First-principles data

Q: What does r2SCAN molecular dynamics give for the recoil ejection of Si(NH2)2 from the surface of rearranged form of amorphous Si3N4 with NH2 and NH, then modified (added HF: 1.7 per nm²) (kick along the outward normal to the group Si(NH2)2 as a whole, which has 2 Si-N bonds to the surface and whose Si lies 1.98 Å below the highest atom, 1.16 nm² cell at 0 K) (remark: not checked against measurements; may be off, as the trajectory didn't conserve energy well; a learned potential made the glass; the threshold for a recoil of one of its atoms alone could be quite different)?
A: The minimum recoil energy for ejection is 13.5 eV and the ratio of threshold recoil energy to frozen-atom removal energy is 1.53.

Task: estimate the r2SCAN molecular dynamics result for the recoil ejection of SiH2 from the surface of Si(110), with one H on each top Si atom, then modified (added H: 1.6 per nm²) (kick along the outward normal to the group SiH2 as a whole, which has 2 Si-Si bonds to the surface and whose Si lies 1.30 Å below the highest atom, 1.25 nm² cell at 0 K) (remark: this method missed its lab check on differences between elements' cohesive energies; the threshold for a recoil of one of its atoms alone could be quite different).
Answer: minimum recoil energy for ejection 6.66 eV and ratio of threshold recoil energy to frozen-atom removal energy 1.26

Task: estimate the r2SCAN molecular dynamics result for the recoil ejection of OH from the surface of rearranged form of hydroxylated hexagonal La2O3(0001), with OH (kick along the outward normal to the group OH as a whole, which has 2 O-La bonds to the surface and whose O lies 0.76 Å below the highest atom, 1.20 nm² cell at 0 K) (remark: not checked against measurements; it probably comes clear as an ion, and the cost of making it neutral is counted; the threshold for a recoil of one of its atoms alone could be quite different).
Answer: minimum recoil energy for ejection 5.92 eV and ratio of threshold recoil energy to frozen-atom removal energy 1.06

Task: estimate the r2SCAN molecular dynamics result for the recoil ejection of O from the surface of (001)-oriented fluorinated monoclinic HfO2 with 7.6 bridging F per nm² (1.06 nm² cell at 0 K, O with 2 O-Hf bonds to the surface lying 0.21 Å below the highest atom, kick at 25° from the outward normal and a random open azimuth) (remark: not checked against measurements; a weaker kick sends it skimming sideways, and might free it in the end).
Answer: minimum recoil energy for ejection 12.8 eV and ratio of threshold recoil energy to frozen-atom removal energy 1.31

Q: What does r2SCAN molecular dynamics give for the recoil ejection of AlCl from the surface of Cl-modified Al(111) (3.6 Cl nm⁻² added to the bare surface) (kick along the outward normal to the group fragment of 1 Al and 1 Cl as a whole, which has 2 Al-Al and 2 Al-Cl bonds to the surface and whose Al lies 1.65 Å below the highest atom, 0.83 nm² cell at 0 K) (remark: this method missed its lab check on differences between elements' cohesive energies; the threshold for a recoil of one of its atoms alone could be quite different)?
A: The threshold energy for recoil ejection of Al in the form of AlCl3 is 2.23 eV.

Task: estimate the r2SCAN molecular dynamics result for the recoil ejection of Ga from the surface of clean In0.5Ga0.5As(110) surface (outward normal impulse on the gallium atom, bound to the surface via 3 arsenic neighbors and recessed 0.84 Å from the highest atom, 1.46 nm² simulation cell at 0 K) (remark: not checked against measurements).
Answer: minimum recoil energy for ejection 6.37 eV and ratio of threshold recoil energy to frozen-atom removal energy 1.09

Task: estimate the r2SCAN molecular dynamics result for the recoil ejection of Br from the surface of Br-modified Cu(110) (8.4 Br nm⁻² added to the bare surface) (outward normal impulse on the bromine atom, bound to the surface via 5 copper neighbors and recessed 0.16 Å from the highest atom, 0.72 nm² simulation cell at 0 K) (remark: this method missed its lab check on differences between elements' cohesive energies; the fragment may still share charge with the slab where its flight was stopped; may be off, as the trajectory didn't conserve energy well).
Answer: minimum recoil energy for ejection 3.14 eV and ratio of threshold recoil energy to frozen-atom removal energy 1.12

Task: estimate the r2SCAN molecular dynamics result for the recoil ejection of H from the surface of reconstructed OH-terminated amorphous InGaZnO4 (H knocked outward at 0° to the surface normal, no atom higher, 1 H-O bond to the substrate, 1.16 nm² supercell at 0 K) (remark: not checked against measurements; a weaker kick sends it skimming sideways, and might free it in the end; a learned potential made the glass).
Answer: minimum recoil energy for ejection 5.89 eV and ratio of threshold recoil energy to frozen-atom removal energy 1.15

Q: What does r2SCAN molecular dynamics give for the recoil ejection of Ga(OH) from the surface of GaAs(110) with every top-layer Ga capped by one OH group and every top-layer As capped by one H (whole Ga(OH) group kicked along the outward surface normal, 3 Ga–As bonds to the surface, group's Ga atom 1.94 Å below the topmost atom, 1.35 nm² cell, 0 K) (remark: not checked against measurements; may be off, as the trajectory didn't conserve energy well; the threshold for a recoil of one of its atoms alone could be quite different)?
A: The minimum recoil energy for ejection is 6.47 eV and the ratio of threshold recoil energy to frozen-atom removal energy is 1.51.

Task: estimate the r2SCAN molecular dynamics result for the recoil ejection of GeCl from the surface of Si0.5Ge0.5(100)-(2×1) fully H-terminated on the dimers, with 4.9 Cl per nm² on former H sites (kick along the outward normal to the group GeCl as a whole, which has 2 Ge-Si and 1 Ge-Ge bonds to the surface and whose Ge lies 2.10 Å below the highest atom, 1.22 nm² cell at 0 K) (remark: not checked against measurements; the threshold for a recoil of one of its atoms alone could be quite different).
Answer: minimum recoil energy for ejection 7.11 eV and ratio of threshold recoil energy to frozen-atom removal energy 1.36

Q: What does r2SCAN molecular dynamics give for the recoil ejection of Br from the surface of initially bare Ge(100), with buckled dimers (p(2×2)), then modified (added Br: 1.6 per nm²) (kick along the outward normal to the Br atom, which has 1 Br-Ge bond to the surface and is outermost, 1.28 nm² cell at 0 K) (remark: this method missed its lab check on differences between elements' cohesive energies)?
A: The minimum recoil energy for ejection is 3.77 eV and the ratio of threshold recoil energy to frozen-atom removal energy is 1.15.

Task: estimate the r2SCAN molecular dynamics result for the recoil ejection of H2O from the surface of SiO2 (α-cristobalite) (101) having 4.9 F per nm², with HF added at 1.2 per nm² (0 K, 1.63 nm² cell, kick of H2O as one unit along the outward surface normal, not covalently bound, O 0.46 Å beneath the topmost atom) (remark: not checked against measurements; may be off, as the trajectory didn't conserve energy well; the threshold for a recoil of one of its atoms alone could be quite different).
Answer: minimum recoil energy for ejection 0.257 eV and ratio of threshold recoil energy to frozen-atom removal energy 0.97